Computed values

According to r²SCAN, Ni2Y3Ge3 [Cmcm] has a mass density of 6.58 g/cm3, a formation energy with respect to competing phases of -8 meV atom⁻¹, a cohesive energy of 5.04 eV/atom and a N(E_F) of 0.30 per eV per atom.